- beta-Ga2O3 (space group C2/m), interstitial Si: r2SCAN (remark: this charge state isn't settled) distance from the Si atom to its nearest neighbour, O (charge +4) 1.62 Å, distance from the Si atom to its nearest neighbour, O (charge +3) 1.65 Å, distance from the Si atom to its nearest neighbour, O (charge +2) 1.68 Å
- HfZrO4 (space group P-1), Si atom occupying an O lattice site (Si_O), at the 2i position of the ordered alloy, a site surrounded by 1 Hf, 2 Zr and 1 O atoms at 2.20 Å on average: DD-RSH-CAM distance from the Si atom to its nearest neighbour, O (charge 0) 1.74 Å, displacement of the Si atom from the lattice site (charge 0) 1.34 Å, distance from the Si atom to its nearest neighbour, Zr (charge -2) 2.43 Å, displacement of the Si atom from the lattice site (charge -2) 1.11 Å